{"formula": "Rh(CH2CHCH2)(CO)2 on the Al/Rh-terminated (110) surface of RhAl at an initial CH3 coverage of 5.9 nm⁻²", "case": "1.01 nm² cell", "xc": "rev-vdW-DF2", "minimum adsorbate–surface Rh–Al distance [angstrom]": 2.48, "d_min(Rh_ads-Rh_surf) [angstrom]": 2.80, "minimum adsorbate–surface C–Rh distance [angstrom]": 1.96, "longest Rh-C bond length in the adsorbate [angstrom]": 2.23, "length of the C–C bond in the adsorbed state [angstrom]": 1.41, "C–O bond distance in the adsorbate [angstrom]": 1.19}